{"formula": "Ba1 Ni3", "sg": "R-3m", "xc": "TM", "DOS within ~0.2 eV of EF [states/eV per atom]": 0.894, "mean Fermi speed [10⁵ m/s]": 2.881}